Simulation summary

Calculations on VTi2Hf2N5 (I4/mmm, #139) with vdW-DF-cx yield a density of states within about 0.2 eV of the Fermi level of 0.480 states/eV per atom.
Calculations on HgZn2PBi (P4mm, #99) with r2SCAN+rVV10 (remark: doubtful) yield a density of states within about 0.2 eV of the Fermi level of 0.287 states/eV per atom.
With PBE, we obtain for L11 CuPt (R-3m, #166) (+1% equibiaxial strain in (0001)) (remark: doubtful) a density of states within about 0.2 eV of the Fermi level of 0.460 states/eV per atom.
With PBE, we obtain for NiRu (C2/m, #12) a density of states within about 0.2 eV of the Fermi level of 1.183 states/eV per atom and a mean Fermi velocity of 3.267 10⁵ m/s.
With PBEsol, we obtain for WTaC2 (P3m1, #156) a density of states within about 0.2 eV of the Fermi level of 0.590 states/eV per atom and a mean Fermi velocity of 3.719 10⁵ m/s.
With LDA (VWN), we obtain for beta-RuNb a density of states within about 0.2 eV of the Fermi level of 1.544 states/eV per atom and a mean Fermi velocity of 3.443 10⁵ m/s.
With rSCAN, we obtain for WIrO5 (Amm2, #38) (+1.6% biaxial (001) strain at constant perpendicular cell length) a density of states within about 0.2 eV of the Fermi level of 0.262 states/eV per atom, an energy relative to the unstrained cell of 12.53 meV/atom and a mean in-plane stress, positive in tension of 9.535 GPa.
Calculations on Hf2SnSe6 (Immm) with r2SCAN yield a density of states within about 0.2 eV of the Fermi level of 0.413 states/eV per atom.